Si-I, Os$_\text{i}$, charge -1, spin 1/2, about D2d symmetry, nucleus: Si with 4 Si at 2.35 to 2.36 Å, 4.48 Å from the atom with the most spin, mean of 4 alike by DD-PBE0 on HSE06 geometries (remark: the isotropic part lacks core polarization) -> A$_{iso}$(²⁹Si) 2.77 MHz, b(²⁹Si) (A∥ = a + 2b) -0.12 MHz
low quartz (SiO$_2$), Ga$_\text{Si}$, charge 0, spin 1/2, about C1 symmetry, nucleus: Si with 4 O at 1.60 to 1.62 Å, 4.06 Å from the atom with the most spin by PBEsol on HSE06 geometries (remark: HSE06, which gave the structure, may spread the hole too far; the isotropic part lacks core polarization) -> A$_{iso}$(²⁹Si) 6.55 MHz, b(²⁹Si) (A∥ = a + 2b) -0.44 MHz
β-Si$_3$N$_4$, V$_\text{N}$–C$_\text{N}$ pair, charge +1, spin 1/2, on the N site with 3 Si at a mean 1.74 Å and the N site with 3 Si at a mean 1.74 Å, about C1 symmetry, nucleus: Si with 4 N at 1.72 to 1.75 Å, 4.47 Å from the atom with the most spin by PBEsol on HSE06 geometries (remark: this charge is never the stable one; the isotropic part lacks core polarization) -> A$_{iso}$(²⁹Si) -6.61 MHz, b(²⁹Si) (A∥ = a + 2b) -0.74 MHz
4H-SiC, H$_\text{i}$–Si$_\text{C}$ pair, 4H polytype, charge 0, spin 1/2, on the hexagonal site of C, about Cs symmetry, nucleus: Si with 1 H at 1.66 Å and 4 Si at 2.15 to 2.19 Å, part of the defect, 1.66 Å from the atom with the most spin by r²SCAN on HSE06 geometries (remark: this charge is never the stable one; the isotropic part lacks core polarization) -> A$_{iso}$(²⁹Si) -40.4 MHz, b(²⁹Si) (A∥ = a + 2b) -10.5 MHz
Si2N2O in Cmc21, Fe on Si's site, charge +1, spin 3/2, about C1 symmetry, nucleus: Si with 1 O at 1.61 Å and 3 N at 1.71 to 1.76 Å, 3.14 Å from the atom with the most spin by r²SCAN on HSE06 geometries (remark: the ground state is unsure; the isotropic part lacks core polarization) -> A$_{iso}$(²⁹Si) -7.22 MHz, b(²⁹Si) (A∥ = a + 2b) -0.80 MHz